A Mg dopant on a B site in cubic BN (charge 0, spin 1/2, about C3v symmetry, nucleus: N with 4 B at 1.56 Å, 4.85 Å from the atom with the most spin, mean of 3 alike) was studied in r2SCAN on HSE06 geometries, where its e²Qq/h (¹⁴N) equals 0.07 MHz and its Voronoi spin population of the atom equals 0.013 electrons. Ga on Al's site next to a vacancy of Al in wurtzite AlN (P63mc) (charge -1, spin 1, about C1 symmetry, nucleus: N with 2 Al at 1.86 Å and 1 Ga at 1.92 Å, 3.53 Å from the atom with the most spin) was studied in r2SCAN on HSE06 geometries, where its e²Qq/h (¹⁴N) equals 4.49 MHz and its Voronoi spin population of the atom equals 0.752 electrons.